Computed values

Crystal; Space group; System; experiment; Theory; Remark; Electron affinity [eV]
monoclinic In3PSb2 (010) surface; Cm, no. 8; 6.7 Å film; -; HSE06; -; 4.21
rhombohedral In2ZrI6; R-3, no. 148; 2D sheet, 2 layers; -; LDA; -; 4.30
rhombohedral ordered MgSe0.5Te0.5 (11-20) surface; R-3m, no. 166; 12.1 Å film; -; LDA; -; 4.01
KLiCu2Cl4; I222; (001) surface, 8.0 Å film; -; HISS; -; 2.22
W2Se3Te; -; sheet; -; mBEEF; doubtful; 5.25
trigonal RbGeVCl6 (11-20) surface; P312, no. 149; 6.5 Å film; -; r²SCAN; -; 4.65
WZ AlAs (11-20) surface; -; 18.0 Å film; AlAs (zincblende, F-43m): electron affinity 3.5 eV (298 K); r²SCAN; -; 3.69
triclinic La3AuS6 (110) surface; P-1, no. 2; 10.7 Å film; -; GGA-PBEsol; doubtful: the cells may differ in a second way, such as a distortion that only some of them made, so their differences needn't come from the stated change; 4.57
Al3BN2P2; P3m1; (11-20) surface, 4.9 Å film; -; r2SCAN+D3(BJ)-ATM; -; 3.69
trigonal Ba2NiF6 (0001) surface; P-3m1, no. 164; 9.0 Å film; -; GGA-PBEsol; -; 2.25
Hf3Ti2S4Se6; Cm; sheet, 1 layer; -; rVV10; -; 5.49
tetragonal CaAg2SnS4 (100) surface; I-42m, no. 121; 15.3 Å film; -; r²SCAN; -; 4.19
rhombohedral KNCO (11-20) surface; R3m, no. 160; 10.4 Å film; -; HSE06; -; 1.01
Bi2OS2; C2/m; sheet, 1 layer; -; r2SCAN+D3(BJ); -; 3.20
CaMnCl4; -; sheet; -; LDA; -; 4.61
cubic ordered Mg2Si0.25Sn0.75 (111) surface; Pm-3m, no. 221; 7.7 Å film; -; r²SCAN; -; 2.80